We ran r2SCAN meta-GGA on cerium scandium nitride (CeScN2) in R-3m and found that its crystal density is 6.45 g cm⁻³, its cohesive energy (E_coh) is 6.23 eV atom⁻¹ and its DOS at EF is 0.347 per eV per atom.
When CmRu2Si2 in I4/mmm is calculated with r2SCAN meta-GGA (remark: the magnetic order is undecided), the maximum local magnetic moment is 6.90 μ_B, the μ_0M_s is 0.98 T, the abs(P(EF)) is 14 % and the energy of the lowest non-ferromagnetic order relative to the ferromagnetic state is 1 meV per magnetic atom.
We ran r²SCAN+U+rVV10 on potassium nickel chromium fluoride (KNiCrF6) in F-43m and found that its maximum local magnetic moment is 2.44 μ_B, its μ_0M_s is 0.49 T and its energy of the lowest non-ferromagnetic order relative to the ferromagnetic state is 13 meV per magnetic atom.
We ran r2SCAN meta-GGA on intermetallic ThMnCoGa2 in Imm2 and found that its magnetic moment per atom is 0.00 μB per atom.
When KPrGeSe4 in P21 is calculated with r2SCAN meta-GGA (remark: 4f moments left out), the magnetic moment per atom is 0.00 μB per atom.
We ran a learned potential, on a structure that the potential relaxed and DFT didn't on lithium aluminum carbide (LiAlC) in Pnma and found that its MLIP-relaxed volume (no DFT relaxation) is 9.93 Å³/atom, its MLIP formation energy (MLIP-relaxed structure, no DFT relaxation) is -0.276 eV atom⁻¹ and its MLIP energy above competing phases (MLIP-relaxed structure, no DFT relaxation) is -68 meV atom⁻¹.
We ran r2SCAN meta-GGA on As2TeSe2 in C2 and found that its formation energy from the elements is -0.09 eV atom⁻¹.
We ran r²SCAN+rVV10 on rubidium bismuth selenide (RbBiSe2) in R-3m and found that its formation energy from the elements is -0.92 eV atom⁻¹.
We ran r2SCAN meta-GGA on intermetallic LiPt7 in Fm-3m and found that its magnetic moment per atom is 0.00 μB per atom.
We ran r2SCAN meta-GGA on barium chromium hydride (BaCrH8) in I-4m2 and found that its magnetic moment per atom is 0.00 μB per atom.
We ran r²SCAN+U on Sr2Co2O5 in Pmc21 and found that its crystal density is 5.17 g cm⁻³ and its E_hull (compound itself excluded from the hull) is 1 meV atom⁻¹.
When zirconium oxide sulfide (ZrOS) in P63mc is calculated with GGA-PBE, the crystal density is 3.97 g cm⁻³, the E_hull (compound itself excluded from the hull) is 168 meV atom⁻¹ and the cohesive energy (E_coh) is 6.47 eV atom⁻¹. Experiment gives ZrOS (cubic, P213) a density of 4.87 g/cm³.